At the PET-OMat-S (machine-learned potential) level, Ti3Mn3InBi (Amm2) shows a G_VRH of 37.40 GPa, a polycrystalline Young's modulus (Hill) of 95.79 GPa, a Poisson's ratio (Voigt–Reuss–Hill average) of 0.281, an aggregate compressional wave velocity VP of 4.014 km/s, an aggregate shear-wave velocity VS of 2.217 km/s and a Debye temperature ΘD from the average sound velocity of 284.7 K.
At the DFT (LDA) level, CaSrSn2O6 (P4/mmm) shows a G_VRH of 93.26 GPa, a polycrystalline Young's modulus (Hill) of 237.5 GPa, an elastic constant C11 of 343.6 GPa, an elastic constant C12 of 91.83 GPa and an elastic constant C13 of 88.97 GPa.
According to PET-OMat-S (machine-learned potential), Ge2 Sb1 Ta1 (R3m) (remark: doubtful: it relaxed to a cell whose proportions differ from the given one's by over 8%) has a G_VRH of 22.11 GPa, a polycrystalline Young's modulus (Hill) of 59.37 GPa, an elastic constant C11 of 91.28 GPa, an elastic constant C12 of 50.60 GPa, an elastic constant C13 of 49.02 GPa and an elastic constant C33 of 86.46 GPa.
At the PET-OMat-S+D3(BJ) (machine-learned potential) level, rock-salt AlN shows a G_VRH of 213.2 GPa, a polycrystalline Young's modulus (Hill) of 490.7 GPa, an elastic constant C11 of 422.3 GPa, an elastic constant C12 of 140.3 GPa, an elastic constant C44 of 281.2 GPa and a Poisson's ratio (Voigt–Reuss–Hill average) of 0.151. Experiment gives AlN (P63mc) a shear modulus of 126 GPa (ceramic, hot-pressed). Experiment gives AlN (hexagonal, P63mc) a Young's modulus of 350 GPa (ceramic, approximate) and a Poisson's ratio of 0.25 (ceramic).
At the MACE-MPA-0 (machine-learned potential) level, HfZrNb2N4 (Pmmm) shows a G_VRH of 89.21 GPa and a polycrystalline Young's modulus (Hill) of 241.2 GPa.
At the MACE-MPA-0 (machine-learned potential) level, B2 Nb1 Sc1 (Pmc21) shows a G_VRH of 114.9 GPa, a polycrystalline Young's modulus (Hill) of 279.7 GPa, a Poisson's ratio (Voigt–Reuss–Hill average) of 0.217, an aggregate compressional wave velocity VP of 7.660 km/s, an aggregate shear-wave velocity VS of 4.603 km/s and a Debye temperature ΘD from the average sound velocity of 658.2 K.
At the rigid-ion Morse (force field) level, Ba3 O9 Sn1 Zr2 (P4/mmm) shows a G_VRH of 101.0 GPa, a polycrystalline Young's modulus (Hill) of 253.2 GPa, an elastic constant C11 of 342.9 GPa, an elastic constant C12 of 86.67 GPa, an elastic constant C13 of 87.99 GPa and an elastic constant C33 of 333.6 GPa.
According to PET-OMat-S (machine-learned potential), C1 N2 Nb2 Ti1 (P-3m1) has a G_VRH of 136.7 GPa, a polycrystalline Young's modulus (Hill) of 350.3 GPa, an elastic constant C11 of 447.0 GPa, an elastic constant C12 of 163.8 GPa, an elastic constant C13 of 194.6 GPa and an elastic constant C33 of 407.2 GPa.